DFT (LDA) run on trigonal MoTaS2Te2 [P3m1] finished: N(E) within ~0.2 eV of EF = 0.583 states/eV per atom
DFT-PBEsol run on PtSe2, free-standing 2D crystal finished: E_vac − E_VBM = 5.73 eV
PET-MAD-S 1.6 (machine-learned potential) run on rhombohedral Zn2Au3 [R-3m] finished: cell volume per atom = 16.5 Å^3/atom
DFT (LDA) run on Sn3N4 [P31c] (remark: doubtful: the gap is so narrow that the bands may be inverted) finished: hole effective mass (harmonic mean over directions) = 1.476 mₑ
PET-MAD-S 1.6 (machine-learned potential) run on trigonal ordered Mg2Ge0.5Si0.5O4 [P3m1], -0.8% uniaxial strain along [0001] finished: strain energy = 0.670 meV atom⁻¹, stress along the uniaxial loading direction (positive for tension) = -2.485 GPa
r2SCAN+rVV10 run on tetragonal MnS [I-4m2], +1% biaxial strain in the (001) plane finished: magnetization M = 0.00 μB/atom
DFT-PBE run on CuGe3Te4 [Cmmm], +1.6% uniaxial strain along [001] finished: cell volume per atom = 25.3 Å^3/atom
rigid-ion Morse (force field) run on tetragonal SnZrBa2O6 [P4/mmm] finished: cell volume per atom = 14.4 Å^3/atom
PBE+D3(BJ) run on InGaO2, sheet (remark: doubtful) finished: E_vac − E_VBM = 7.44 eV
MACE-MPA-0 (machine-learned potential) run on trigonal ZnCu3S4 [P3m1] finished: polycrystalline shear modulus in the Voigt-Reuss-Hill approximation = 22.66 GPa, E_VRH = 61.61 GPa, C11 = 107.5 GPa, C12 = 63.06 GPa, C13 = 48.50 GPa, C33 = 121.2 GPa
DFT-PBE run on tetragonal ordered Sn0.25Si0.75 [P-4m2] finished: polycrystalline shear modulus in the Voigt-Reuss-Hill approximation = 48.75 GPa, E_VRH = 119.0 GPa, C11 = 140.6 GPa, C12 = 23.93 GPa, C13 = 47.22 GPa
DFT-r2SCAN run on trigonal ordered InAs0.5Sb0.5 [P3m1] finished: heat of formation = -0.28 eV atom⁻¹
PBE+U run on MnZnSnO4 [Pnma] finished: maximum site-projected spin moment = 4.620 Bohr magnetons
DFT (LDA) run on rhombohedral YNaAsBr [R3m], +2% biaxial strain in the (0001) plane finished: cell length a = 4.206 Å, c-axis length = 20.26 Å, crystallographic density Dx = 4.281 g/cm³, mean nearest-neighbour distance = 2.863 Å, shortest Y nearest-neighbour distance = 2.742 Å, longest Y bond length in the first coordination shell = 3.064 Å
DFT-PBEsol run on trigonal Cu3Ni4Co3 [P3m1], +2% biaxial strain in the (0001) plane, other dimensions held finished: magnetization M = 0.70 μB/atom
DFT (LDA) run on BiScSTe2 [R3m] (remark: doubtful: it includes the strain energy of another functional's geometry) finished: heat of formation = -0.93 eV atom⁻¹
DFT-PBE run on trigonal PbGe2Se3 [P-3m1] finished: crystallographic density Dx = 6.519 g/cm³, mean nearest-neighbour distance = 2.890 Å, cell length a = 4.119 Å, c-axis length = 10.22 Å, ⟨dNN⟩ (Ge site, 6-fold coordination) = 2.855 Å
DFT-PBE run on α-Ti, -0.8% biaxial strain in the (0001) plane finished: lowest optical phonon frequency at Γ (imaginary shown as negative) = 130.4 cm⁻¹
AM05 run on tetragonal Al8Fe4Th [I4/mmm] (remark: doubtful: it includes the strain energy of another functional's geometry) finished: heat of formation = -0.42 eV atom⁻¹
HSEsol run on ordered SbBrCl0.5I1.5, free-standing 2D crystal (remark: doubtful) finished: E_vac − E_VBM = 7.04 eV
DFT (LDA) run on A15 V3Ir [Pm-3n] finished: heat of formation = -0.49 eV atom⁻¹
DFT-PBEsol run on GaSbSTe2, sheet (remark: doubtful) finished: E_vac − E_VBM = 5.69 eV
r2SCAN+D4 run on antifluorite Mg2C, -2.4% uniaxial strain along [001] finished: me* = 0.27 mₑ
DFT-PBEsol run on Lu4Ag2LiCuS8 [Cm], -1.5% biaxial strain in the (001) plane finished: cell length a = 12.45 Å, lattice parameter b = 7.596 Å, c-axis length = 9.193 Å, crystallographic density Dx = 6.435 g/cm³, mean nearest-neighbour distance = 2.406 Å, shortest Ag nearest-neighbour distance = 2.405 Å